Simulation summary

At the transition-state theory on r2SCAN+rVV10 level, MoCl5 adsorbed on a full inhibitor layer of butanoic acid (bound by nPrCOOH + OH* → C4H7O2* + H2O; 3.4 per nm²), less one molecule per cell, on amorphous SiO2 surface bearing 4.1 OH groups per nm² (1.45 nm² supercell, gas pressure 10 Pa) (remark: not checked against measurements; one patch of a glass that a learned potential made; the slab has a lower form; with estimated vibrations) shows a log10 of the equilibrium fractional coverage by the intact molecule, ignoring reactions (400 °C) of -5.2.